Computed values

According to DFT-r2SCAN, rhombohedral BaTiO3 (R3m) has a G_Hill of 57.08 GPa, an E_VRH of 147.4 GPa, a C11 of 266.0 GPa, a C12 of 74.37 GPa and a C13 of 34.27 GPa. Experimentally, BaTiO3 (P4mm) has a Young's modulus of 110 GPa (298 K, poled ceramic). Experimentally, BaTiO3 (tetragonal, P4mm) has a shear modulus of 67 GPa (polycrystal, 293 K).
According to EAM (force field), Co4Pd5 (I4/mmm) has a G_Hill of 61.49 GPa, an E_VRH of 167.1 GPa, a C11 of 296.2 GPa, a C12 of 120.0 GPa, a C13 of 175.3 GPa and a C33 of 236.4 GPa.
According to DFT-PBEsol, Rb2ScCl5 (P4/mmm) has a G_Hill of 5.28 GPa, an E_VRH of 13.96 GPa, a C11 of 22.99 GPa, a C12 of 2.10 GPa and a C13 of 5.26 GPa.
At the DFT-PBEsol level, Mg2Cd2TeS3 (Cm) shows a G_Hill of 16.10 GPa, an E_VRH of 43.77 GPa, a maximum phonon frequency at Γ (simulation cell) of 347.9 1/cm, a mixing energy relative to MgCdS2 and MgCdTe2 in the Cm structure of 29.42 meV atom⁻¹, a Poisson's ratio (Hill) of 0.359 and a polycrystalline longitudinal elastic wave velocity vl of 4.281 km/s.
At the SevenNet-0 (machine-learned potential) level, BaSrPd2Si2Ge4 (Amm2) shows a G_Hill of 15.78 GPa, an E_VRH of 44.20 GPa, a maximum phonon frequency at Γ (simulation cell) of 318.9 1/cm, a mixing energy relative to BaPdSiGe2 and SrPdSiGe2 in the I4mm structure of 1.269 meV atom⁻¹, a Poisson's ratio (Hill) of 0.401 and a polycrystalline longitudinal elastic wave velocity vl of 3.908 km/s.
At the PET-MAD-S 1.6 (machine-learned potential) level, NbMo5PtAg (Pmm2) shows a G_Hill of 85.18 GPa, an E_VRH of 223.9 GPa, a Poisson's ratio (Hill) of 0.314, a polycrystalline longitudinal elastic wave velocity vl of 5.241 km/s, a shear sound speed (polycrystalline) of 2.728 km/s and an elastic Debye temperature θD of 361.6 K.
At the SevenNet-l3i5 (machine-learned potential) level, Ba2SrZn3O6 (C2) shows a G_Hill of 31.08 GPa, an E_VRH of 83.02 GPa, a maximum phonon frequency at Γ (simulation cell) of 594.8 1/cm, a mixing energy relative to BaZnO2 and SrZnO2 in the P3121 structure of 2.222 meV atom⁻¹, a Poisson's ratio (Hill) of 0.335 and a polycrystalline longitudinal elastic wave velocity vl of 4.847 km/s.
According to DFT-PBEsol, Ge (P4_2/mnm) has a G_Hill of 34.48 GPa, an E_VRH of 86.21 GPa, a total energy with respect to the diamond structure of 98.30 meV atom⁻¹, a Poisson's ratio (Hill) of 0.250 and an empirically estimated Vickers hardness of 5.207 GPa. Measurements on Ge (Fd-3m) find a shear modulus of 52 GPa (300 K), a Young's modulus of 133 GPa (polycrystal, 298 K), a Poisson's ratio of 0.27 (298 K) and a microindentation hardness of 7.644 GPa.
At the PET-MAD-S 1.6 (machine-learned potential) level, Ga3Al4P6As (R3m) shows a G_Hill of 46.65 GPa, an E_VRH of 116.6 GPa, a C11 of 148.7 GPa, a C12 of 46.55 GPa, a C13 of 36.82 GPa and a C33 of 159.6 GPa.
According to PET-OMat-S (machine-learned potential), V4W (R-3m) has a G_Hill of 30.75 GPa, an E_VRH of 87.51 GPa, a C11 of 229.3 GPa, a C12 of 164.5 GPa, a C13 of 174.3 GPa and a C33 of 216.2 GPa.
According to PET-OMat-S (machine-learned potential), LiTiPtAl (F-43m) has a G_Hill of 78.69 GPa, an E_VRH of 197.6 GPa, a C11 of 199.4 GPa, a C12 of 102.1 GPa, a C44 of 108.7 GPa and a Poisson's ratio (Hill) of 0.255.
At the PET-MAD-S 1.6 (machine-learned potential) level, BaSrLi (I4mm) shows a G_Hill of 8.51 GPa, an E_VRH of 20.34 GPa, a C11 of 22.79 GPa, a C12 of 4.31 GPa, a C13 of 6.79 GPa and a C33 of 18.90 GPa.
At the PET-OMat-S (machine-learned potential) level, Re3Si4 (I4/mmm) shows a G_Hill of 112.5 GPa, an E_VRH of 292.7 GPa, a C11 of 419.3 GPa, a C12 of 157.4 GPa, a C13 of 146.6 GPa and a C33 of 469.2 GPa.
According to PET-MAD-S 1.6+D3(BJ) (machine-learned potential), MgTiF6 (Fm-3m) has a G_Hill of 44.61 GPa, an E_VRH of 113.5 GPa, a C11 of 214.5 GPa, a C12 of 17.38 GPa, a C44 of 24.54 GPa and a Poisson's ratio (Hill) of 0.272.
According to MACE-MPA-0 (machine-learned potential), ordered MgCuAs0.5P0.5 (Imma) has a G_Hill of 35.54 GPa, an E_VRH of 94.05 GPa, a maximum phonon frequency at Γ (simulation cell) of 283.4 1/cm, a mixing energy relative to MgCuAs and MgCuP in the P4/nmm structure of 5.409 meV atom⁻¹, a Poisson's ratio (Hill) of 0.323 and a polycrystalline longitudinal elastic wave velocity vl of 5.282 km/s.
At the MACE-MPA-0+D3(BJ) (machine-learned potential) level, Ba2Sb2O5 (P21/c) shows a G_Hill of 28.25 GPa, an E_VRH of 73.72 GPa, a Poisson's ratio (Hill) of 0.305, a polycrystalline longitudinal elastic wave velocity vl of 4.046 km/s, a shear sound speed (polycrystalline) of 2.143 km/s and an elastic Debye temperature θD of 272.4 K.
At the PET-MAD-S 1.6 (machine-learned potential) level, ZnSiSb2 (Pna2_1) shows a G_Hill of 32.65 GPa, an E_VRH of 81.74 GPa, a Poisson's ratio (Hill) of 0.252, a polycrystalline longitudinal elastic wave velocity vl of 4.398 km/s, a shear sound speed (polycrystalline) of 2.533 km/s and an elastic Debye temperature θD of 277.5 K.
At the MACE-MPA-0 (machine-learned potential) level, Zr3AgZn2 (P4/mmm) shows a G_Hill of 33.66 GPa, an E_VRH of 90.25 GPa, a C11 of 115.1 GPa, a C12 of 73.43 GPa, a C13 of 89.51 GPa and a C33 of 121.7 GPa.
At the PET-MAD-S 1.6 (machine-learned potential) level, ordered Ga0.25In0.75Sb0.75As0.25 (Pmm2) shows a G_Hill of 23.62 GPa, an E_VRH of 60.52 GPa, a Poisson's ratio (Hill) of 0.281, an empirically estimated Vickers hardness of 3.567 GPa, a polycrystalline longitudinal elastic wave velocity vl of 3.720 km/s and a shear sound speed (polycrystalline) of 2.053 km/s.
According to DFT-PBEsol, BaSrZnSeO6 (F-43m) has a G_Hill of 68.72 GPa, an E_VRH of 177.0 GPa, a maximum phonon frequency at Γ (simulation cell) of 659.0 1/cm, a Poisson's ratio (Hill) of 0.288, a polycrystalline longitudinal elastic wave velocity vl of 5.990 km/s and a shear sound speed (polycrystalline) of 3.270 km/s.
According to DFT-r2SCAN, Ba2InAlO5 (Imma) has a G_Hill of 60.01 GPa, an E_VRH of 153.2 GPa, a maximum phonon frequency at Γ (simulation cell) of 817.7 1/cm, a Poisson's ratio (Hill) of 0.276, a polycrystalline longitudinal elastic wave velocity vl of 5.697 km/s and a shear sound speed (polycrystalline) of 3.167 km/s.
According to PET-OMat-S (machine-learned potential), NaMg2AlS4 (I-42m) has a G_Hill of 16.60 GPa, an E_VRH of 44.66 GPa, a C11 of 73.85 GPa, a C12 of 39.48 GPa, a C13 of 42.95 GPa and a C33 of 47.60 GPa.
According to DFT-PBEsol, Rb2CaMgSb2 (P-4m2) has a G_Hill of 11.97 GPa, an E_VRH of 30.20 GPa, a C11 of 43.85 GPa, a C12 of 9.26 GPa and a C13 of 13.15 GPa.
According to PET-OMAD-S+D3(BJ) (machine-learned potential), CdZn3S3Te (P3m1) has a G_Hill of 21.48 GPa, an E_VRH of 58.15 GPa, a C11 of 90.40 GPa, a C12 of 51.68 GPa, a C13 of 45.57 GPa and a C33 of 134.3 GPa.